Crystal & Space group & Case & Theory & Result & measured \\
\hline
Cu2ZnSiSe4 & Pc & - & r2SCAN meta-GGA & density ρ 5.26 g/cm³; decomposition energy (negative if stable) 1 meV/atom; cohesive energy of the solid 3.50 eV per atom & Cu2ZnSiSe4 (orthorhombic wurtz-stannite, Pmn21): density = 5.22 g/cm³ (observed) \\
KNiO$_{2}$ & C2/m & - & r2SCAN+U & density ρ 3.14 g/cm³; decomposition energy (negative if stable) 14 meV/atom & - \\
Na$_{2}$PtO$_{2}$ & Immm & - & r2SCAN meta-GGA & density ρ 6.71 g/cm³; decomposition energy (negative if stable) -30 meV/atom; cohesive energy of the solid 3.95 eV per atom & - \\
K$_{2}$Ba$_{3}$HgAs$_{2}$S$_{2}$ & P$\bar{3}$m1 & - & r2SCAN meta-GGA & density ρ 4.44 g/cm³; cohesive energy of the solid 3.29 eV per atom & - \\
PbSnNb$_{2}$S$_{4}$ & P3m1 & non-spin-polarized & r2SCAN+rVV10 & density ρ 6.22 g/cm³; cohesive energy of the solid 5.04 eV per atom; N(E$_{F}$) 0.475 per eV per atom & - \\
GaVO4 & I-43d & - & r2SCAN meta-GGA & density ρ 2.71 g/cm³; decomposition energy (negative if stable) 37 meV/atom; cohesive energy of the solid 5.44 eV per atom & - \\
Be3Ga2Si6O18 & C222 & - & r2SCAN meta-GGA & density ρ 2.77 g/cm³; decomposition energy (negative if stable) 96 meV/atom; cohesive energy of the solid 6.08 eV per atom & - \\
Ti3AlSi2 & Pnma & - & r2SCAN meta-GGA & density ρ 4.07 g/cm³; cohesive energy of the solid 5.14 eV per atom; N(E$_{F}$) 0.664 per eV per atom & - \\
Pt$_{2}$GaO$_{6}$ & P4$_{2}$/mnm & - & DFT (PBEsol) & density ρ 9.79 g/cm³; decomposition energy (negative if stable) -15 meV/atom; N(E$_{F}$) 0.57 per eV per atom & - \\
Ac$_{3}$MgIr & Imm2 & - & r2SCAN+rVV10 & density ρ 8.92 g/cm³; decomposition energy (negative if stable) 23 meV/atom; cohesive energy of the solid 4.58 eV per atom; N(E$_{F}$) 0.85 per eV per atom & - \\
Cs3Nb9Sb7 & C2/m & - & r2SCAN+rVV10 & density ρ 6.77 g/cm³; decomposition energy (negative if stable) 88 meV/atom; cohesive energy of the solid 4.73 eV per atom; N(E$_{F}$) 0.44 per eV per atom & - \\
ScPt$_{3}$ & P6$_{3}$/mmc & - & r2SCAN meta-GGA & density ρ 16.45 g/cm³; decomposition energy (negative if stable) 76 meV/atom; cohesive energy of the solid 6.31 eV per atom; N(E$_{F}$) 0.84 per eV per atom & - \\
LiNiTi(PO$_{4}$)$_{2}$ & P2$_{1}$/m & - & r2SCAN+U & density ρ 3.60 g/cm³ & - \\
Sc$_{4}$Ir$_{3}$Sn & P4/mmm & - & r2SCAN meta-GGA & density ρ 10.15 g/cm³; decomposition energy (negative if stable) 98 meV/atom; cohesive energy of the solid 6.01 eV per atom; N(E$_{F}$) 0.41 per eV per atom & - \\
Ba$_{4}$IrO$_{7}$ & P$\bar{1}$ & - & r2SCAN meta-GGA & density ρ 6.59 g/cm³; decomposition energy (negative if stable) 11 meV/atom; cohesive energy of the solid 5.23 eV per atom & - \\
Ti$_{3}$C$_{2}$Bi & P6$_{3}$/mmc & - & r2SCAN+rVV10 & density ρ 7.55 g/cm³; decomposition energy (negative if stable) 44 meV/atom; cohesive energy of the solid 6.21 eV per atom; N(E$_{F}$) 0.48 per eV per atom & - \\